Computed values

- Ga3PAs2 in I-4m2: DFT-r2SCAN unit cell dimension a 3.959 Å, lattice parameter c 16.77 Å, density 4.928 g cm⁻³, mean nearest-neighbour (NN) spacing 2.414 Å
- Nb3Sb2 in R-3m: DFT-PBEsol formation energy -0.24 eV/atom
- AuCu4Ni2 in P-1: EAM (force field) bulk modulus 103 GPa
- Ta5C3P2 in R-3m, -3% uniaxial strain parallel to [0001]: DFT-r2SCAN atomic volume 12.8 Å3/atom